Q: What does RPBE//r2SCAN+rVV10 give for the reaction RuCp2 → C10H9Ru* + H* (by C-H scission, on the surface's metal atoms; RuCp2 = bis(cyclopentadienyl)ruthenium) on Mo(110) + (2×1)-O(3-fold hollow) at θ = 1/2 (simulation cell cross-section 1.12 nm²) (remark: r2SCAN+rVV10 missed its lab check on barriers)?
A: The transition-state energy relative to the adsorbed state is 1.28 eV and the ΔETS (vs. separated reactants) is 1.65 eV.

Task: estimate the ωB97M-V//r2SCAN+rVV10 result for the reaction N-H* + Hf(MeCp)2Me(OMe) → N-Hf(MeCp)2(OMe)* + CH4 (Hf(MeCp)2Me(OMe) = methoxo(methyl)bis(methylcyclopentadienyl)hafnium) on SiO2(101) (α-cristobalite, NH2 coverage 4.9 nm⁻²) (simulation cell cross-section 1.63 nm²) (remark: r2SCAN+rVV10 missed its lab check on barriers; the slab has a lower form; the surface is metastable, as it has a lower form).
Answer: transition-state energy relative to the adsorbed state 1.50 eV and ΔETS (vs. separated reactants) 0.45 eV

Q: What does r2SCAN+rVV10 give for the reaction Mo(CO)6 → Mo(CO)5* + CO on Cl-terminated monoclinic HfO2(-111) (2.3 terminal and 6.9 bridging Cl nm⁻²) (simulation cell cross-section 1.31 nm²) (remark: this method missed its lab check on barriers; includes the strain of a crowded layer)?
A: The transition-state energy relative to the adsorbed state is 1.48 eV and the ΔETS (vs. separated reactants) is 1.00 eV.

Task: estimate the RPBE//r2SCAN+rVV10 result for the reaction HfCp(NMe2)3 → C11H22HfN3* + H* (by C-H scission; HfCp(NMe2)3 = (cyclopentadienyl)tris(dimethylamido)hafnium) on clean (100) surface of copper (simulation cell cross-section 1.01 nm²) (remark: r2SCAN+rVV10 missed its lab check on barriers; crowded by its periodic images; the adsorbed molecule has a nearly broken bond).
Answer: transition-state energy relative to the adsorbed state 1.47 eV

Task: estimate the HSE06-D3(BJ)//r2SCAN+rVV10 result for the reaction MoF6 → MoF5* + F* on H/Ge(100)-(2×1) at one H per dimer atom (simulation cell cross-section 1.28 nm²) (remark: r2SCAN+rVV10 missed its lab check on barriers; a structure isn't fully relaxed; an electron probably moves on adsorption; its electronic state is in doubt).
Answer: transition-state energy relative to the adsorbed state 1.41 eV

Task: estimate the r2SCAN+rVV10 result for the reaction Mo(NtBu)2(NMe2)* + H2 → MoH(NtBu)(NHtBu)(NMe2)* on β-Si3N4(0001) with 6.0 OH and 6.0 NH per nm², carrying the product of O-H* + Mo(NtBu)2(NMe2)2 → O-Mo(NtBu)2(NMe2)* + HNMe2 (simulation cell cross-section 1.50 nm²) (remark: not checked against measurements; a lower path may exist; the precursor's own reaction is doubtful; the slab has a lower form).
Answer: transition-state energy relative to the adsorbed state 1.47 eV and ΔETS (vs. separated reactants) 1.41 eV

Task: estimate the optB88-vdW//r2SCAN+rVV10 result for the reaction MoO2(acac)* + H2 → MoHO2* + Hacac on amorphous TiO2 with 4.1 OH per nm² after the reaction O-H* + MoO2(acac)2 → O-MoO2(acac)* + Hacac (simulation cell cross-section 1.46 nm²) (remark: not checked against measurements; a higher saddle may lie on the way; one patch of a glass that a learned potential made; the precursor's own reaction is doubtful).
Answer: transition-state energy relative to the adsorbed state 1.60 eV and ΔETS (vs. separated reactants) 1.47 eV

Q: What does r2SCAN+rVV10 give for the reaction [C4H9O3P]H* + MoCl5 → [C4H9O3P]MoCl4* + HCl at a full inhibitor layer of butylphosphonic acid (bound by BuPO3H2 → PC4H10O3* + ½ H2; 5.4 per nm²) on clean (0001) surface of cobalt (simulation cell cross-section 1.47 nm²) (remark: not checked against measurements; from a constrained structure, not a true saddle; the adsorbed precursor is ionized, so this holds only at about one per cell)?
A: The transition-state energy relative to the adsorbed state is 4.21 eV.

Task: estimate the rev-vdW-DF2//r2SCAN+rVV10 result for the reaction Ru(EtCp)* + H2 → RuH* + EtCpH on a-Ta2O5/O-Ru(EtCp)* with 4.7 OH nm⁻², formed via O-H* + Ru(EtCp)(dmpd) → O-Ru(EtCp)* + Hdmpd (simulation cell cross-section 1.27 nm²) (remark: not checked against measurements; a bond of the adsorbed molecule is much longer than in the gas; from a constrained structure, not a true saddle; one patch of a glass that a learned potential made; the precursor's own reaction is doubtful; the slab has a lower form).
Answer: transition-state energy relative to the adsorbed state 0.77 eV

Task: estimate the r2SCAN+rVV10 result for the reaction AlH3(NMe3) → AlH2(NMe3)* + H* (AlH3(NMe3) = trihydrido(trimethylamine)aluminium) on bare (100) face of TiN (simulation cell cross-section 1.16 nm²) (remark: this method missed its lab check on barriers; its electronic state is in doubt).
Answer: transition-state energy relative to the adsorbed state 1.46 eV and ΔETS (vs. separated reactants) -0.66 eV

Q: What does r2SCAN+rVV10 give for the reaction Ru(EtCp)2 → C14H17Ru* + H* (by C-H scission; Ru(EtCp)2 = bis(ethylcyclopentadienyl)ruthenium) at a full inhibitor layer of (dimethylamino)trimethylsilane (bound by SiMe3(NMe2) → SiC5H14N* + ½ H2; 2.2 per nm²), less one molecule per cell, on bare Ru(10-10) (0.92 nm² cell) (remark: not checked against measurements; crowded by its periodic images; its electronic state is in doubt; r2SCAN+rVV10's magnetism here may be an artefact)?
A: The transition-state energy relative to the adsorbed state is 0.77 eV.

Q: What does HSE06-D3(BJ)//r2SCAN+rVV10 give for the reaction O-H* + Ru(cymene)(chd) → O-Ru(chd)(cymene·H)* (Ru(cymene)(chd) = (1,3-cyclohexadiene)(p-cymene)ruthenium) on hydroxylated monoclinic ZrO2(-111), with 4.5 bridging OH per nm² (1.33 nm² cell) (remark: r2SCAN+rVV10 missed its lab check on barriers; a lower path may exist)?
A: The transition-state energy relative to the adsorbed state is 1.92 eV and the ΔETS (vs. separated reactants) is 0.44 eV.

Q: What does RPBE//r2SCAN+rVV10 give for the reaction Hf(OtBu)4 → C16H35HfO4* + H* (by C-H scission; Hf(OtBu)4 = tetrakis(tert-butoxo)hafnium) on bare (110) face of NiAl (simulation cell cross-section 0.92 nm²) (remark: r2SCAN+rVV10 missed its lab check on barriers; crowded by its periodic images)?
A: The transition-state energy relative to the adsorbed state is 1.10 eV and the ΔETS (vs. separated reactants) is 3.63 eV.

Task: estimate the optB88-vdW//r2SCAN+rVV10 result for the reaction Mo(C6H6)2 → Mo(C6H6)* + C6H6* at a full inhibitor layer of butanethiol (bound by BuSH → C4H9S* + ½ H2; 6.1 per nm²) on clean (110) surface of tungsten (simulation cell cross-section 1.48 nm²) (remark: not checked against measurements; from a constrained structure, not a true saddle; the inhibitors move aside, over an unknown barrier).
Answer: transition-state energy relative to the adsorbed state 9.47 eV

Q: What does ωB97M-V//r2SCAN+rVV10 give for the reaction O-H* + MoF6 → O-MoF5* + HF on rutile SnO2(110) bearing 4.7 on-top (terminal) OH and 4.7 bridging OH per square nanometre (simulation cell cross-section 1.29 nm²) (remark: r2SCAN+rVV10 missed its lab check on barriers; a lower path may exist; a proton moves first, over the path's highest saddle; includes a surface proton's move; other bonds change too; sensitive to the slab's thickness)?
A: The transition-state energy relative to the adsorbed state is 0.33 eV.

Task: estimate the HSE06-D3(BJ)//r2SCAN+rVV10 result for the reaction MoCl5 → MoCl4* + Cl* at a full inhibitor layer of aniline (bound by aniline + OH* → C6H6N* + H2O; 3.3 per nm²) on hydroxylated hexagonal La2O3(0001), with 10.0 OH per nm² (1.20 nm² cell) (remark: not checked against measurements; a higher saddle may lie on the way; an unconfirmed saddle; other bonds change too; the adsorbed precursor is ionized, so this holds only at about one per cell; the inhibitors move aside, over an unknown barrier; the slab has a lower form; the surface has many forms, and lower ones may exist).
Answer: transition-state energy relative to the adsorbed state 0.58 eV